ωB97X-D3(BJ) run on gaseous HfCl4(AsH3)⁻, doublet, anion of: (arsine)tetrachlorohafnium finished: min. Hf-Cl distance (centre to ligand) = 2.419 Å, longest Hf–Cl distance from the central atom to a ligand = 2.442 Å, internuclear separation R(Hf–As) = 2.743 Å, As-Hf-Cl bond angle (min.) = 80 °, θ_max(As–Hf–Cl) = 157 °, smallest chlorine–hafnium–chlorine angle = 95 °
ωB97X-D3(BJ) run on gaseous HfCl3(NEtMe)⁻, doublet, anion of: trichloro(ethylmethylamido)hafnium finished: min. Hf-Cl distance (centre to ligand) = 2.438 Å, longest Hf–Cl distance from the central atom to a ligand = 2.449 Å, internuclear separation R(Hf–N) = 2.039 Å, smallest chlorine–hafnium–chlorine angle = 97 °, largest ∠Cl–Hf–Cl = 141 °, Cl-Hf-N bond angle (min.) = 97 °
PBE0-D3(BJ) run on gaseous HfCl3(dmp), dmp: 3-dimethylaminopropyl finished: r_min(Hf–Cl), centre to ligand = 2.344 Å, longest hafnium-chlorine distance from centre to ligand = 2.363 Å, distance from the central Hf to the ligand C atom = 2.215 Å, distance from the central Hf to the ligand N atom = 2.420 Å, IAO net atomic charge on the central hafnium atom = 1.28 e, Q_Bader of the central Hf = 2.41 e
ωB97X-D3(BJ) run on gaseous HfCl3(StBu)⁺, doublet, cation of: (tert-butanethiolato)trichlorohafnium finished: min. Hf-Cl distance (centre to ligand) = 2.276 Å, longest Hf–Cl distance from the central atom to a ligand = 2.291 Å, internuclear separation R(Hf–S) = 2.593 Å, smallest chlorine–hafnium–chlorine angle = 112 °, largest ∠Cl–Hf–Cl = 116 °, Cl-Hf-S bond angle (min.) = 99 °